Computed values

We ran r²SCAN on PbSnSi6 (R3m, rhombohedral) and found that its min. optical phonon freq. at Γ (imag. as negative) is 62.15 cm-1.